Computed values

TiSi (Pnma), dissolved Fe, rich limits set by the pure elements or spontaneous vacancies, ignoring other compounds by RPBE on r²SCAN geometries (remark: the same calculation in r2SCAN missed its lab check) -> Q (V_Ti mechanism, equilibrium, Ti-rich, from the most stable site) 7.88 eV, Q (V_Ti mechanism, equilibrium, Si-rich, from the most stable site) 4.30 eV
TiB2 (P6/mmm), dissolved La, rich limits set by the pure elements or spontaneous vacancies, ignoring other compounds by PBEsol on r²SCAN geometries (remark: the same calculation in r2SCAN missed its lab check; may not be converged with the cell's size; this route is in doubt) -> Q (V_Ti mechanism, equilibrium, Ti-rich, from the most stable site) 11.19 eV, Q (V_Ti mechanism, equilibrium, B-rich, from the most stable site) 7.80 eV